With TPSS, we obtain for NiMg2O4 (Cmmm, orthorhombic) (remark: doubtful: it includes the strain energy of another functional's geometry) an enthalpy of formation of -1.98 eV/atom. With r2SCAN+D3(BJ)-ATM+SOC, we obtain for silver antimony disulfide (Pnma, orthorhombic) (remark: doubtful: it includes the strain energy of another functional's geometry) an enthalpy of formation of -0.29 eV/atom. In experiments on AgSbS2 (phase not stated), the formation enthalpy is -103 kJ/mol (298 K, EMF). Calculations on TiCdInCl6 (P312, trigonal) with r2SCAN meta-GGA yield an enthalpy of formation of -1.52 eV/atom. With WC, we obtain for In2Zn3Se6 (R3, rhombohedral) an enthalpy of formation of -0.56 eV/atom. With r2SCAN meta-GGA, we obtain for RbCsSe6 (P1, triclinic) an enthalpy of formation of -0.63 eV/atom. Calculations on HfSc2PdCu2Zn3 (Amm2) with r2SCAN meta-GGA (remark: doubtful: it includes the strain energy of another functional's geometry) yield an enthalpy of formation of -0.40 eV/atom. Calculations on HPN2 (P2_12_12_1, orthorhombic) with PET-OMat-S (machine-learned potential) yield an enthalpy of formation of -0.45 eV/atom. Calculations on Ni10Pd2Pt2CoMn (I4/mmm, tetragonal) with MACE-MPA-0 (machine-learned potential) yield an enthalpy of formation of -0.03 eV/atom. Calculations on a two-dimensional (2D) nanosheet of MoNbSe4 (C2/m, monoclinic) (1 layer) with rVV10 yield an enthalpy of formation of -0.58 eV/atom. Calculations on Ga4InCd3Zn4 (I4mm, tetragonal) with HSE06 hybrid DFT (remark: doubtful: it includes the strain energy of another functional's geometry) yield an enthalpy of formation of 0.07 eV/atom. Calculations on MoYN3 (C2/c, monoclinic) with HSE06 hybrid DFT (remark: doubtful: it includes the strain energy of another functional's geometry) yield an enthalpy of formation of -0.95 eV/atom. With r2SCAN meta-GGA, we obtain for Ta4Mo3 (R3m) an enthalpy of formation of -0.11 eV/atom.